Computed values

Within r2SCAN+rVV10, the band of the symmetric O-H stretch of hydrogen-bonded OH2 bonded to La (one mode per cell) at the reacting site before the step La-O-H* + HfCl4 → La-O-HfCl3* + HCl (earlier: LaCp3 binds at O-H and loses Cp as CpH, then H2O replaces the grafted group's Cp with OH, releasing CpH (twice)) on α-cristobalite SiO$_{2}$(101) with a single-silanol density of 4.9 nm⁻² (supercell cross-section 1.6 nm²) (remark: such values missed their lab check in r2SCAN+rVV10; other bonds also changed, which the equation doesn't show; rough for a hydrogen-bonded group) is found to have an anharmonic vibrational frequency in the Morse approximation of 3395 cm^-1.
The band of the free N-H stretch of hydrogen-bonded NH2 bonded to Hf and Si (the lower in wavenumber of 2 such; one mode per cell) at the reacting site before the step N-H* + N-Hf(NH2)3* → (N)2Hf(NH2)2* + NH3 (earlier: HfCl4 binds at N-H and loses Cl as HCl, then NH3 replaces the grafted group's Cl with NH2, releasing HCl (three times)) on β-Si$_{3}$N$_{4}$(0001) covered with NH$_{2}$ (6.0 nm⁻²) and NH (6.0 nm⁻²) (supercell cross-section 1.5 nm²) was studied in r2SCAN+rVV10 (remark: such values missed their lab check in r2SCAN+rVV10; rough for a hydrogen-bonded group), where its anharmonic vibrational frequency in the Morse approximation equals 3318 cm^-1.
The band of the O-H stretch of hydrogen-bonded OH bonded to Ga and In (one mode per cell) at the reacting site after the step O-GaMe2* + H2O → O-GaMe(OH)* + CH4 (earlier: GaMe3 binds at O-H and loses Me as CH4) on amorphous InGaZnO$_{4}$ surface carrying 6.9 × 10¹⁴ OH/cm² (supercell cross-section 1.2 nm²) was studied in r2SCAN+rVV10 (remark: such values missed their lab check in r2SCAN+rVV10; one small patch, and a learned potential made the glass; the product may have lower forms; rough for a hydrogen-bonded group), where its anharmonic vibrational frequency in the Morse approximation equals 3241 cm^-1.